Calculated properties

[Co(C2H2N3)(C2H3N3)(H2O)4]⁺(aq), octahedral, quartet, ligand bound by 2 ring N, protonated at ring N; ligand, in any protonation state: 1,2,4-triazole by B3LYP-D4/C-PCM with no outer waters → bond distance d(O–H) for the H with the most positive atomic charge 0.971 Å, zero-point vibrational energy 548.7 kJ/mol, cobalt coordination number (CN) 6
the reaction CH3CH(CH3)OH* → CH3CH(CH2)OH* + H* on Rh(111) precovered with 1.9 acac per nm², 1.57 nm² cell, acac: acetylacetonate by r2SCAN+rVV10//rev-vdW-DF2 (remark: the same calculation in rev-vdW-DF2 missed its lab check on clean surfaces' barriers; the slab's lower magnetic state isn't used; the clean surface's cell may differ in width) → change in apparent activation energy relative to the clean surface, both measured from the gas phase -0.14 eV
a shorted capacitor of polar (Pca21) HfO2 (001) between W(110) electrodes, 8 cation planes thick, bcc W strained to fit the film, abrupt single-domain model, polarization counted from cubic fluorite, with 1/2 H added for each outermost cation at its top interface, polarized toward the top interface, at the interface that the polarization points toward by r2SCAN+rVV10 (remark: not checked against measurements) → furthest extent of the film's oxygen beyond its last cation layer towards the electrode 0.87 Å
Sr-site-substituted SrHfO3 in the perovskite structure (1 Cd per 8 f.u.), P-4m2, stress-free, axes a_pc ≤ b_pc ≤ c_pc by PBEsol (remark: the same calculation in PBEsol on the r2SCAN+rVV10 structure missed its lab check) → ε_∞ along a 4.50, bb component of the electronic dielectric tensor 4.50, high-frequency dielectric constant along c 4.63